Simulation summary

[rev-vdW-DF2//r²SCAN+rVV10] bare Ir(111), reaction SiH3(NiPr2) → SiH3* + NiPr2* (dissociative adsorption), 1.02 nm² cell (remark: not checked against measurements; a structure isn't fully relaxed; crowded by its periodic images; other bonds change too): reaction energy ΔE, separated reactants → product = -2.16 eV
[PBE0-D3(BJ)] gaseous Ge(OH): dipole moment = 1.25 D, HOMO level = -4.77 eV, computed ΔE_HOMO-LUMO = 2.38 eV, zero point energy = 32.0 kJ/mol, standard entropy S° at 298 K = 252 J/(mol K), harmonic wavenumber of the strongest infrared band = 682 cm-1
[HSE06 on r²SCAN geometries] amorphous indium zinc oxide with an atomic In:Zn ratio of 1:2, O vacancy (charge +1) (remark: not checked against measurements; a learned potential made the glass; such forms are almost never the stable ones; most sites may ionize in a larger cell; some sites aren't minima in HSE06): site-averaged root-mean-square width of the overall ESR hyperfine envelope from In, Ga and H nuclei (17 sites) = 201.6 mT, minimum standard deviation of the full EPR spectrum due to In, Ga and H hyperfine coupling among 17 sites = 14.1 mT, SD of the complete ESR hyperfine pattern from In, Ga and H (maximum of 17 sites) = 406.4 mT, 1σ spread over 17 sites in the rms width of the full EPR spectrum due to In, Ga and H hyperfine splittings = 109.2 mT
[r²SCAN + a Boltzmann size-effect model] tetragonal CuAuSn in I4/mmm, (101) top surface, current in that plane and perpendicular to [010], single crystal with fully diffuse surfaces (remark: not checked against measurements; its bulk resistivity comes from a calculation that missed its lab check): electrical resistivity at T = 295 K for a square cross-section interconnect line with 5 nm width = 42.7 uOhm cm, electrical resistivity at T = 295 K for a square cross-section interconnect line with 10 nm width = 28.6 uOhm cm, electrical resistivity at T = 295 K for a square cross-section interconnect line with 20 nm width = 21.6 uOhm cm
[DFT (r2SCAN)] amorphous InGaZnO4 of low density (4.75 g/cm³), Ga atom (bonded to 4 O at 1.82 to 1.84 Å), defect-free, quenched sample 3 (remark: such values missed their lab check; a learned potential made the glass): ⁷¹Ga quadrupole coupling constant (C_Q) = -9.5 MHz, EFG asymmetry parameter η = 0.70
[DFT (r2SCAN)] wurtzite AlN, pair made of a B atom occupying an Al lattice site and a Si atom occupying an Al lattice site, charge +1: net atomic charge from Bader analysis for one N atom 1.2 Å from the center of the defect = -2.27 e, average partial charge from Bader analysis of 2 nitrogen atoms 2.2 Å away from the defect center = -2.35 e, average partial charge from Bader analysis of 2 nitrogen atoms 2.4 Å away from the defect center = -2.38 e, average partial charge from Bader analysis of 2 aluminum atoms 2.5 Å away from the defect center = 2.40 e, net atomic charge from Bader analysis for one Al atom 2.7 Å from the center of the defect = 2.40 e, net atomic charge from Bader analysis for one N atom 3.0 Å from the center of the defect = -2.34 e
[r²SCAN ΔSCF on r²SCAN+rVV10 geometries] W(110) (clean surface), surface W atom (bonded to 10 W, and to Mo of the adsorbate; level with the adsorbate-free surface's top heavy atom) beside the adsorbed product of the step MoO2Cl2 → MoO2Cl* + Cl*, coverage 0.88 per nm² (remark: its lab check passed, but had no case like this; the product may have lower forms): binding energy of the W 4f7/2 photoemission line (zero at the Fermi level, calibrated using one measured line) = 30.89 eV, tungsten 4f7/2 core-electron binding energy shift (ΔCEBE) from the same level in the substrate = -0.50 eV, initial-state contribution to the substrate-referenced tungsten 4f7/2 binding-energy shift = -0.47 eV, W 4f7/2 core-level shift from the substrate line (final-state part only) = -0.03 eV
[rev-vdW-DF2] a bilayer of WSSe (S-W-Se from the bottom) in AbA CaC stacking, sites lettered from the bottom, anions in capitals (remark: not checked against measurements; sensitive to the choice of valence shells): relative stacking energy (AbA BcB set to zero) = 7.51 meV per unit cell, interlayer spacing d (between the facing atomic planes) = 3.139 Å
[rev-vdW-DF2] cyclo[CH2CH2CHCHCH] adsorbed on Si-terminated IrSi(011) (axes b < a < c) (remark: this method missed its lab check): formation energy relative to CH4(g) and H2(g) = 3.68 eV
[HSE06 (partly with r²SCAN force constants) + T-matrix and Boltzmann transport] sapphire (Al2O3), Ni atom occupying an Al lattice site, charge +1, no free-carrier scattering, 1e20 defects/cm³, 300 K, relaxation-time approximation (remark: the same calculation in r2SCAN missed its lab check on dopants that give free carriers; the defect's scattering is probably a little low): 50% accumulation frequency of the lattice thermal conductivity = 4.6 THz, MFP below which phonons contribute 50% of the lattice thermal conductivity = 56 nm
[scalar-relativistic Hartree-Fock] an isolated pair of neutral Cu and Br atoms, lowest electronic state found, relative to the separate atoms (remark: not checked against measurements): energy relative to the separated atoms at R = 0.6 Å = 899.2 eV, energy relative to the separated atoms at R = 0.7 Å = 526.8 eV, energy relative to the separated atoms at R = 0.8 Å = 296.8 eV, energy relative to the separated atoms at R = 0.9 Å = 170.6 eV, energy relative to the separated atoms at R = 1 Å = 102.0 eV, energy relative to the separated atoms at R = 1.1 Å = 62.87 eV
[DFT (r2SCAN)] nitrogen substituting for oxygen in amorphous indium gallium zinc oxide (In:Ga:Zn = 1:4:1), at an O site originally bonded to Ga at 1.81 Å, Ga at 1.87 Å, Zn at 1.94 Å, Fermi level at the conduction band minimum, against ½N2 and ½O2 (remark: a learned potential made the glass; not checked against measurements, and a related check on crystals missed; a single hole may be bound too weakly; one site in one model): E^f (q = 0) = 4.63 eV
[rev-vdW-DF2] Ta on Mo's site beside O on S's site in free-standing monolayer 2H-MoS2 (remark: such values missed their lab check): donor level (+/0) above Ev = -0.25 eV, donor level (+/0) below Ec = 1.97 eV, CTL (+1/0) w.r.t. vacuum = -6.41 eV, acceptor level (0/-) above Ev = 0.60 eV, acceptor level (0/-) below Ec = 1.13 eV, CTL (0/-1) w.r.t. vacuum = -5.56 eV
[r²SCAN+rVV10] freestanding 6-cation-layer (-201) slab cleaved from bulk C2/m β-Ga2O3, indexed on a 12.2 × 3.0 × 5.8 Å cell, 2×1 cell, with 1 × (3 O replaced by 2 N) on each face per 45 Å² cell (remark: not checked against measurements): mean bond distance from surface N to its 4 nearest-neighbor cations = 1.94 Å, average Bader charge of 4-fold coordinated surface N = -1.56 e, mean bond distance from surface O to its 2 nearest-neighbor cations = 1.78 Å, average Bader charge of 2-fold coordinated surface O = -1.22 e, mean bond distance from surface O to its 3 nearest-neighbor cations = 1.93 Å, average Bader charge of 3-fold coordinated surface O = -1.26 e
[one-shot HSE06 on r²SCAN+rVV10 orbitals and geometries] a free-standing (010) film of 6 cation layers cut from polar orthorhombic (Pca21) Hf0.5Zr0.5O2, polar axis c, Hf and Zr in alternate planes, with 2 × (O replaced by 2 F) on each face per 27 Å² cell (remark: this method missed its lab check; it may have no barrier to the lower form; only metastable; the k-mesh can miss a band edge): bulk-referenced ionization potential (average of the two surfaces) = 8.52 eV
[optB88-vdW//rev-vdW-DF2] the reaction CCHCH2CCCH2CH2CHO* + O* → CCHCH2CCCH2CH2CO* + OH* on Ru(0001) (remark: the same calculation in rev-vdW-DF2 missed its lab check; a lower path, on which other bonds change too, may exist): activation energy relative to the separately adsorbed reactants = 1.71 eV